First-principles data

| Formula | Symmetry | Case | Functional | Remark | Result | lab value |
|---|---|---|---|---|---|---|
| ordered Cd₀.₇₅Zn₀.₂₅Te | No. 121 | - | HSE06+D3 | - | formation energy from the elements -0.48 eV atom⁻¹ | - |
| ordered Mg₀.₅Cd₀.₅Cl₂ | No. 166 | - | HSE06+D3 | - | formation energy from the elements -1.70 eV atom⁻¹ | - |
| NaCu₃S₂ | No. 166 | - | DD-r2SCANH with spin-orbit coupling | - | offset of the lowest direct gap above the band gap computed with DD-r²SCANH 0.26 eV | - |
| ordered Na₂PdTe₀.₅SeS₀.₅ | No. 8 | - | vdW-DF3-opt2 | - | formation energy from the elements -0.78 eV atom⁻¹ | - |
| ordered Ra₂BaHf₂.₅Ti₀.₅O₉ | No. 12 | - | r2SCAN meta-GGA | - | calculated band gap 3.09 eV | - |
| Cd₂AuGaTe₄ | No. 121 | - | HSE06 hybrid DFT | - | calculated smallest direct band-gap energy Eg,dir 0.88 eV | - |
| HgP2 | Pna21 | temperature: 300 | DFT (PBEsol) | - | largest principal value of the PBEsol BTE lattice thermal conductivity tensor at 300 K 3.53 W/mK; average lattice thermal conductivity of the isotopically pure crystal at 300 K (BTE, PBEsol) 3.00 W/mK; τ_4ph⁻¹/τ_tot⁻¹ of heat-carrying modes (300 K, BTE, PBEsol) 15.1 %; MFP above which phonons contribute half of κL at 300 K from the Boltzmann transport equation with PBEsol 167.2 nm; phonon thermal conductivity in the a direction at 300 K from the BTE with PBEsol force constants 3.21 W/mK; BTE-calculated LTC parallel to the b axis at 300 K using the PBEsol functional 2.21 W/mK | - |
| Au₈Si₃ | No. 72 | start: r²SCAN | G₀W₀@r2SCAN | - | τe at 2 eV (G₀W₀) 11.3 fs; G0W0 electron inelastic mean free path at 2 eV 6.6 nm; quasihole lifetime at 2 eV from one-shot GW 14.2 fs; inelastic mean free path (IMFP) of 2 eV holes from G₀W₀ 5.0 nm; G0W0 electron inelastic mean free path at 5 eV 1.7 nm | - |
| KCu₃S₂ | No. 166 | - | DD-r2SCANH with spin-orbit coupling | - | offset of the lowest direct gap above the band gap computed with DD-r²SCANH 0.00 eV | - |
| cubic RuO₄ | - | - | HSE06+D3 | - | net magnetic moment μ 0.00 Bohr magnetons per atom | - |
| Sc₂TaAs₂N | No. 194 | - | r2SCAN+rVV10 | - | V/N 16.0 Å3/atom | - |
| TlMnBr₃ | No. 63 | wavelength: 193 | HSE06 with independent particles | - | absorption coefficient α at λ = 193 nm from the HSE06 band structure 100.30 per μm; electronic contribution to the relative permittivity from HSE06 bands at the independent-particle level 4.42; Vd (HSE06 bands) 20.8 | - |
| LiBaAlV2Si3O12 | P21 | - | r2SCAN+U | - | net magnetic moment μ 0.00 Bohr magnetons per atom | - |
| Cu₂AlO₃ | No. 59 | - | r2SCAN+U+rVV10, with HSE06's ε∞ | - | highest zone-centre vibrational frequency including the LO shift 908 1/cm; total bandwidth of hyperbolic dispersion 388 1/cm | - |
| Cd7ZnTe8 | F-43m | - | r2SCAN+rVV10 | - | bulk modulus B 44 GPa | - |
| Pr₂CuSn₄ | No. 62 | - | r2SCAN meta-GGA | - | photon-energy span of the hyperbolic band 0.00 eV; metric chroma (C*) 2; L* colour parameter 78; a* 0.00; CIE b* 2; minimum plasma energy over polarizations 2.54 eV | - |
| (112̄2) Sc₂WB₆ surface | No. 194 | - | r2SCAN meta-GGA | - | work function 4.23 eV | - |
| GeSiTe₃ | No. 162 | - | r2SCAN+D4 | - | formation energy from the elements -0.06 eV atom⁻¹ | - |
| CrMoSe₂S₂ | No. 187 | - | r2SCAN+rVV10 | - | mass density 5.38 g/cm^3; decomposition energy (negative if stable) 92 meV per atom; cohesive energy of the solid 4.29 eV atom⁻¹ | - |
| RhInP | No. 216 | - | r2SCAN meta-GGA | - | net magnetic moment μ 0.00 Bohr magnetons per atom | - |
| SiAs | No. 160 | - | r2SCAN+D4 | - | V/N 22.9 Å3/atom | - |
| Y7ScO12 | R-3 | (0001) surface | r2SCAN meta-GGA | - | IP 4.93 eV | - |
| Sm4MgGa6Al6 | Im-3m | - | r2SCAN, at 300 K with vibrations | - | r2SCAN volume at 300 K including vibrational effects 20.24 Å3/atom | - |
| VS | P63/mmc | - | HSE06 hybrid DFT | with a line 96% as strong at 280 cm⁻¹ | ν (strongest IR line, HSE06) 350 1/cm | - |
| tetragonal TmAgTe₂ | - | - | r2SCAN meta-GGA | - | V/N 28.9 Å3/atom | - |
| CsLiAlF₅ | No. 74 | - | HSE06 hybrid DFT | - | calculated band gap 9.04 eV | - |
| LiBeP | No. 62 | - | r2SCAN+rVV10 | - | mass density 2.10 g/cm^3; decomposition energy (negative if stable) 16 meV per atom; cohesive energy of the solid 3.66 eV atom⁻¹ | LiBeP (anti-PbFCl type, P4/nmm): density 1.98 g/cm³ |
| MgGa₂Te₂Se₂ | No. 166 | - | r2SCAN+rVV10 | - | bulk modulus B 32 GPa | - |
| NpWO₆ | No. 75 | - | r2SCAN+U, with HSE06's ε∞ | - | static relative permittivity 36.0 | - |
| Ba₄Bi₃F₄ | No. 139 | - | r2SCAN+rVV10, from the optical spectrum | - | intraband plasma energy ħω_p 4.88 eV | - |
| chalcopyrite AgGaSe₂ | - | - | DD-r2SCANH with spin-orbit coupling | - | offset of the lowest direct gap above the band gap computed with DD-r²SCANH 0.00 eV | - |
| Sr₃Ti₃O₈ | No. 51 | - | r2SCAN meta-GGA | - | V/N 12.8 Å3/atom | - |